First-principles data

Within PBEsol (partly with r²SCAN force constants) + T-matrix and Boltzmann transport, Nb on Ga's site in β-Ga2O3 [C2/m] (octahedral Ga site, charge +2, no free-carrier scattering, 1e20 defects/cm³) (remark: the same calculation in r2SCAN missed its lab check on dopants that give free carriers; the defect's scattering is probably a little low) is found to have a mean phonon-defect scattering rate τ⁻¹ at a frequency of 1.5 THz of 5.0 ns⁻¹, a mean phonon-defect scattering rate τ⁻¹ at a frequency of 2 THz of 34 ns⁻¹, a mean phonon-defect scattering rate τ⁻¹ at a frequency of 3 THz of 130 ns⁻¹, a mean phonon-defect scattering rate τ⁻¹ at a frequency of 4 THz of 88 ns⁻¹ and a mean phonon-defect scattering rate τ⁻¹ at a frequency of 6 THz of 79 ns⁻¹.